Simulation summary

magnesium oxide, Al replacing Mg adjacent to H at an interstitial site, charge 0, Cs symmetry by RPBE at r2SCAN's lattice => mean bond length d_H–Mg from the defect H to its 3 nearest Mg atoms (78-atom host supercell, 1×1×1 k-mesh) 1.747 Å, d_min(Al–O) at the defect (78-atom host supercell, 1 k-point) 1.807 Å